DD-PBE0 on HSE06 geometries predicts that Ag incorporated on the Si sublattice in 4H-SiC [P63mc, hexagonal] (4H polytype, charge 0, spin 3/2, on the hexagonal site of Si, about C3v symmetry, nucleus: Si with 4 C at 1.85 to 1.89 Å, 3.13 Å from the atom with the most spin, mean of 3 alike) has a Voronoi atomic spin population ρ of 0.013 electrons.

r2SCAN on HSE06 geometries gives Ga on Si's site next to Te on Si's site in diamond cubic Si [Fd-3m] (charge 0, spin 1/2, about C3v symmetry, nucleus: Si with 4 Si at 2.35 to 2.36 Å, 3.65 Å from the atom with the most spin, mean of 6 alike) (remark: the cell is far too small for this state; sensitive to the k-mesh) a Voronoi atomic spin population ρ of 0.011 electrons.

DD-PBE0 on HSE06 geometries gives the La–La complex (La_Hf–La_Hf) in o-HfO2 [Pca21, orthorhombic] (charge -1, spin 1/2, about C1 symmetry, nucleus: La with 8 O at 2.22 to 3.01 Å, part of the defect, 6.37 Å from the atom with the most spin) (remark: this charge is never the stable one; the defect's images may have set the spin's place; the electron may be partly the host's own) a Voronoi atomic spin population ρ of 0.000 electrons.

PBEsol on HSE06 geometries gives the N–N complex (N_O–N_O) in monoclinic ZrO2 (charge -1, spin 1/2, on the O site with 4 Zr at a mean 2.21 Å and the O site with 4 Zr at a mean 2.21 Å, about Ci symmetry, nucleus: Zr with 5 O at 2.07 to 2.30 Å and 2 N at 2.12 to 2.26 Å, 2.12 Å from the atom with the most spin, mean of 2 alike) (remark: this charge is never the stable one) a Voronoi atomic spin population ρ of 0.007 electrons.